Calculated properties

DD-RSH-CAM gives Al on Ti's site in Ti3O3N2 in Cm (site 2a at 0 0 0) (remark: further charges may be stable) a (-/0) thermodynamic transition level above the valence band edge of 1.02 eV and a (-/0) thermodynamic transition level below the conduction band edge of 2.45 eV.
HSE06 gives a Cr-for-La substitution (Cr_La) in hexagonal lanthanum(III) oxide in P-3m1 a (2+/3+) thermodynamic transition level above the valence band edge of 0.98 eV, a (2+/3+) thermodynamic transition level below the conduction band edge of 4.30 eV, a (+/2+) thermodynamic transition level above the valence band edge of 1.27 eV, a (+/2+) thermodynamic transition level below the conduction band edge of 4.01 eV, a (0/+) thermodynamic transition level above the valence band edge of 2.82 eV and a (0/+) thermodynamic transition level below the conduction band edge of 2.46 eV.
DD-RSH-CAM predicts that a N-for-O substitution (N_O) in double perovskite Ba2O6SbY in Fm-3m has a (0/+) thermodynamic transition level above the valence band edge of 2.37 eV, a (0/+) thermodynamic transition level below the conduction band edge of 4.78 eV, a (-/0) thermodynamic transition level above the valence band edge of 3.34 eV and a (-/0) thermodynamic transition level below the conduction band edge of 3.81 eV.
PBE0 gives a Be–vacancy defect pair (Be_B–V_B) in h-boron nitride in P63/mmc (remark: Be_B–v_B(-3) may not be converged; Be_B–v_B(-4) may not be converged; Be_B–v_B can rearrange into a lower defect) a (4-/3-) thermodynamic transition level above the valence band edge of 5.56 eV.